crystal	system	theory	remark	reactive adsorption energy relative to the gas-phase molecule (negative = exothermic) [eV]
Hf(OiPr)4 adsorbed on amorphous SiO2 with 4.1 OH per nm²	coverage 0.34 per nm², reacted: split into HfC9H21O3 (on O) and C3H7O (on Si), 1 Hf-O bond opened	HSE06-D3//r2SCAN+rVV10	the same calculation in r2SCAN+rVV10 missed its lab check; one small patch, and a learned potential made the glass; counts from the monomer, though the vapour can be largely dimers; the surface is metastable, as it has a lower form; other products may be lower	-1.91
MoO2Cl2 on Si(100)-(2×1) with each dimer atom capped by a single Cl	coverage 0.85 per nm², reacted: MoO2Cl3 (with Cl from the surface, on Si)	RPBE-D3//r2SCAN+rVV10	not checked against measurements; other products may be lower	-0.05